Simulation summary

When the (211) face of B2 PdCu in Pm-3m is calculated with r2SCAN, the surface energy σ is 1.81 J/m2.

We ran HSE06 on PbMo4Re2Se2S6 in P-1 and found that its calculated bandgap is 1.54 eV.

We ran HSE06 on β-gallium oxyhydroxide and found that its calculated direct band gap is 5.16 eV. In the lab, GaO(OH) (α, orthorhombic, Pnma) shows an optical gap of 5.27 eV (direct allowed, sol-gel film on quartz annealed at 300 C, UV-VIS absorption).

When magnesium palladium silicide (Mg5PdSi) in P4/mmm is calculated with r2SCAN, for the best-conducting or the mean polarisation (remark: above a zero of ε1 at 1.57 eV that is too damped to count), the ħω_p of the lowest plasmon (most conductive polarisation or polarisation average) is 13.28 eV.

When tolovkite (IrSbS) in P213 (temperature: 300) is calculated with HSE06, the HSE06 BTE lattice thermal conductivity κ_L in the best-conducting direction at 300 K is 30.51 W/m·K, the mean phonon thermal conductivity κ_ph at 300 K for isotopically pure material (Boltzmann transport, HSE06) is 31.10 W/m·K, the relative contribution of four-phonon processes to the scattering of heat-carrying modes at 300 K, from the Boltzmann transport equation with HSE06 is 3.1 %, the phonon mean free path at 50% cumulative lattice thermal conductivity at 300 K (BTE, HSE06) is 179.9 nm, the 300 K lattice thermal conductivity (LTC) along a from the Peierls–Boltzmann equation using HSE06 is 30.51 W/m·K and the κ_L along b at 300 K (BTE, HSE06) is 30.51 W/m·K.

When the (013) face of Gd-Fe-Ni compound Gd2Fe3Ni7 in C2/m is calculated with r2SCAN, the vacuum work function is 3.81 eV.

We ran r2SCAN+U on indium tungsten oxide (InWO4) in Cmmm and found that its heat of formation is -2.08 eV/atom.

We ran Boltzmann transport in two models of scattering (r2SCAN's bands fitted to HSE06's, with spin-orbit coupling) on Ag3SbTe4 in I-42m (temperature: 300, bands: hse06, doping: 20) and found that its two-signed Seebeck coefficient at 300 K is -19 μV/K.